First-principles data

According to HSE06, B on Al's site next to C on N's site in wurtzite AlN (P63mc) (charge 0, spin 1/2, about C1 symmetry, nucleus: Al with 3 N at 1.87 to 1.88 Å and 1 C at 2.10 Å, 2.1 Å from the atom with the most spin) (remark: the isotropic part lacks core polarization) has an a<sub>iso</sub>(²⁷Al) of 65.2 MHz and an axial part b of the aluminum-27 hyperfine interaction (A∥ = A<sub>iso</sub> + 2b) of 17.4 MHz.